PET-OMat-S (machine-learned potential) predicts that Al3NPAs (Imm2, orthorhombic) (remark: without LO-TO splitting) has a highest-frequency Γ mode without LO–TO splitting of 503 1/cm.